compound; symmetry; case; experiment; theory; remark; result
2H-aluminum phosphide; -; -; -; GLLB-SC; -; hole effective mass (harmonic mean over directions) 0.503 m₀
In2GaAlP4; R3m; at the lattice parameters of In2GaAlAs4; -; PBEsol; -; hole effective mass (harmonic mean over directions) 0.111 m₀
Ag2PbGeTe4; Ama2; -0.8% biaxial strain in the (001) plane; -; r2SCAN; doubtful; hole effective mass (harmonic mean over directions) 0.291 m₀
Li2CdSiO4; C2221; ε = +1.5% along [001], all other strain components zero; -; PBE; doubtful; hole effective mass (harmonic mean over directions) 3.175 m₀
ordered In0.75Al0.25N; Pm; +3% (001) biaxial strain, out-of-plane dimension fixed; -; LAK; -; hole effective mass (harmonic mean over directions) 0.314 m₀
ordered Sn0.5Si0.5C; P3m1; biaxially strained by +2.4% in the (0001) plane; -; PBEsol; -; hole effective mass (harmonic mean over directions) 0.414 m₀
YInAlN3; Imm2; -; -; PBEsol; -; hole effective mass (harmonic mean over directions) 0.460 m₀
ordered Sn0.75Ge0.25O2; C2/m; -1.5% strain applied along the [100] axis; -; PBE; -; "hole effective mass (harmonic mean over directions) 1.911 m₀; E_strain 1.104 meV atom⁻¹; stress along the uniaxial loading direction (positive for tension) -1.806 GPa"
ordered Cd0.8Hg0.2S; Imm2; -; -; WC; -; hole effective mass (harmonic mean over directions) 0.208 m₀
ordered MgS0.625Se0.375; P3m1; -; -; WC; -; hole effective mass (harmonic mean over directions) 0.764 m₀
YNbO4 (yttrium niobate); Cmmm; external pressure of 1.5 GPa; -; PBEsol; -; hole effective mass (harmonic mean over directions) 2.258 m₀
BiInS2Te; Imm2; at 2 GPa; -; PBE; doubtful; hole effective mass (harmonic mean over directions) 0.845 m₀
Ge7Si3; R3m; -; -; PBEsol; -; hole effective mass (harmonic mean over directions) 0.093 m₀
Mg2CdZn2O5; Imm2; -; -; r2SCAN+D3(BJ)-ATM; doubtful; hole effective mass (harmonic mean over directions) 0.973 m₀
GeSi5N8; Pm; +1.5% uniaxial strain along [010]; -; PBE; -; "hole effective mass (harmonic mean over directions) 1.064 m₀; E_strain 3.474 meV atom⁻¹; stress along the uniaxial loading direction (positive for tension) 6.692 GPa"
cubic strontium hafnate; Pm-3m; -; -; LDA; doubtful; hole effective mass (harmonic mean over directions) 1.186 m₀
KAuSeO6; P312; -; -; PBE; doubtful; hole effective mass (harmonic mean over directions) 3.534 m₀
hexagonal cadmium telluride; P63mc; -1% strain applied along the [1-100] axis; unstrained CdTe (F-43m): hole mass = 0.72 m_e; LDA; -; "hole effective mass (harmonic mean over directions) 0.154 m₀; E_strain 0.434 meV atom⁻¹; stress along the uniaxial loading direction (positive for tension) -0.410 GPa"
Sb2S3 (antimony trisulfide); C2/m; -1.5% strain applied along the [100] axis; -; PBE+D3(BJ); doubtful; hole effective mass (harmonic mean over directions) 0.376 m₀
YScAl2N4; P2/m; -; -; PBEsol; -; hole effective mass (harmonic mean over directions) 0.463 m₀
K2PtCl6 (potassium hexachloroplatinate); Fm-3m; at the lattice parameters of K2PtBr6; -; PBE; -; hole effective mass (harmonic mean over directions) 3.193 m₀
Bi2CdS4; I-42d; -; -; revPBE; -; hole effective mass (harmonic mean over directions) 0.703 m₀
ordered CaSe0.25Te0.75; P-4m2; -; -; PBE+D3; -; hole effective mass (harmonic mean over directions) 1.110 m₀
SiGe5N8; Pm; +1.6% biaxial strain in the (001) plane; -; RPBE; -; hole effective mass (harmonic mean over directions) 1.579 m₀
Zr2SnHfO8; I-42m; -; -; r2SCAN; -; hole effective mass (harmonic mean over directions) 1.641 m₀
ordered Hf0.5Ti0.5Se2; P21/m; -; -; r2SCAN; doubtful; hole effective mass (harmonic mean over directions) 0.332 m₀
Sn2GeSiO8; Cmmm; -; -; PBEsol; -; "hole effective mass (harmonic mean over directions) 1.364 m₀; VRH shear modulus G 116.6 GPa; Hill Young's modulus E_H 298.4 GPa; ν_H 0.280; longitudinal wave speed c_L in a polycrystal 7.826 km s⁻¹"
smithsonite (zinc carbonate); -; biaxially strained by -1.5% in the (10-10) plane; -; PBEsol; -; "hole effective mass (harmonic mean over directions) 1.596 m₀; E_strain 3.611 meV atom⁻¹; average in-plane stress (σ_xx + σ_yy)/2 (tensile > 0) -3.515 GPa"
cubic potassium bismuthide; Fm-3m; -; -; PBEsol; doubtful: the gap is so narrow that the bands may be inverted; hole effective mass (harmonic mean over directions) 0.145 m₀
Sr6N2PSb; P4/mmm; -; -; PBEsol; doubtful: the gap is so narrow that the bands may be inverted; hole effective mass (harmonic mean over directions) 0.214 m₀
In3ScO6; R3; -; -; PBE; doubtful; hole effective mass (harmonic mean over directions) 2.002 m₀
WMo3S2Se6; Cm; -4.5% biaxial strain in the (100) plane; -; GLLB-SC; -; hole effective mass (harmonic mean over directions) 0.806 m₀